Calculated properties

Compound	Space group	Case	Functional	Remark	Result	experimental value
CoPtZn2	Fm-3m	Cu substituting for Zn, 1 in 16	GGA-PBEsol	-	electronic density of states near the Fermi level (within about 0.4 eV) 0.788 states/eV per atom	-
epsilon-Fe5Al8	-	-	PBEsol+DMFT	-	largest persistent d-electron local moment in the paramagnet 1.308 Bohr magnetons; largest equal-time local magnetic moment of any d shell 2.052 Bohr magnetons	-
wurtzite AlN	P63mc	Na substituting for Al, 1 in 24	r2SCAN-L	-	calculated largest Eg near the Fermi energy 3.667 eV; calculated E_LUMO − E_HOMO 0.000 eV	undoped AlN (wurtzite, P63mc): band gap = 6.2 eV (298 K)
NP-LaPdSn	-	-	MS-PBEl	-	electronic density of states near the Fermi level (within about 0.4 eV) 0.672 states/eV per atom	-
(100) β-TiCu4 surface	-	4.5 Å thin film	r²SCAN	-	work function 4.6 eV	-
Fe15Co	#221	-	SOGGA	-	electronic density of states near the Fermi level (within about 0.4 eV) 0.897 states/eV per atom; spin polarization near the Fermi level 29.29 %; largest local spin magnetic moment μ_spin 2.231 Bohr magnetons	-
TiNb2Ge2	P4/mbm	neutral Nb vacancy, 30-atom cell, from the pure elements	LDA	doubtful: it includes the strain energy of another functional's geometry	ΔEf 2.8 eV	-
Li6AsSb	P-6m2	-	GGA-PBEsol	-	me* 0.28 m0	-